{"compound": "amorphous Sb38S62", "method": "r2SCAN+rVV10", "remark": "this method failed its lab check; its conductivities tend to be low", "kAF (T = 600 K) [W/mK]": 0.196}